compound & space group & case & theory & remark & enthalpy relative to the P42/mnm structure [meV/atom] \\
\hline
CSe$_2$ (carbon diselenide) & Pa$\bar{3}$ & under 2 GPa & SOGGA11-X & doubtful: it includes the strain energy of another functional's geometry & -21.13 \\